Computed values

r2SCAN+rVV10 gives the (110) surface of cubic Tl3AsS3 in P213 a specific surface energy of 0.3 J m-2. r2SCAN meta-GGA gives rhombohedral MgSc5O8 in R-3m a magnetization M of 0.0 μ_B/atom. r2SCAN+rVV10 predicts that 3R-CuRhO2 has a magnetization M of 0.0 μ_B/atom. r2SCAN meta-GGA gives triclinic AgCuF5 in P-1 a formation enthalpy of -1.5 eV/atom.